At the PET-OMat-S+D3(BJ) (machine-learned potential) level, Cu₂ZnGeTeSe₃ in Cm, No. 8 shows a bulk modulus K of 63 GPa. According to DFT-PBEsol, the La-Pt-Ga compound LaPtGa₃ in I4mm, No. 107 has a bulk modulus K of 99 GPa. According to Stillinger-Weber (force field), Hg₅S₄Se in Imm2, No. 44 has a bulk modulus K of 65 GPa. According to PET-MAD-S 1.6+D3(BJ) (machine-learned potential), LuIn2Ga2N5 in Imm2 has a bulk modulus K of 154 GPa. According to PET-MAD-S 1.6 (machine-learned potential), Zr2PdP3 in P-4m2 has a bulk modulus K of 125 GPa. At the SevenNet-l3i5 (machine-learned potential) level, Lu2BiSbO8 in C2 shows a bulk modulus K of 132 GPa. According to BEEF-vdW, Sr₂Sb₂O₂S₃ in C2/m, No. 12 has a bulk modulus K of 43 GPa. At the DFT-r2SCAN level, Pd2Si in I4/mmm shows a bulk modulus K of 176 GPa. According to SevenNet-0 (machine-learned potential), the hafnium zirconium tungsten nitride HfZr₂WN₄ in Pmm2, No. 25 has a bulk modulus K of 266 GPa. At the rVV10 level, In3GaTe4 in R3m shows a bulk modulus K of 24 GPa. According to DFT-PBEsol, Au₃Li₃HF₅ in Cm, No. 8 has a bulk modulus K of 68 GPa. At the DFT-PBEsol level, the Ta-Cu-Al compound TaCuAl₄ in P4/mmm, No. 123 shows a bulk modulus K of 103 GPa. At the DFT-PBEsol level, Ti2SiC in R3m shows a bulk modulus K of 174 GPa. According to PET-OMAD-S (machine-learned potential), BaCuZn2 in R-3m has a bulk modulus K of 47 GPa. At the vdW-DF2 level, MgSrOTe in P6₃mc, No. 186 shows a bulk modulus K of 43 GPa. At the DFT-PBEsol level, the Sr-Pd-Pt-Bi compound Sr₂PdPtBi₂ in Pc, No. 7 shows a bulk modulus K of 60 GPa.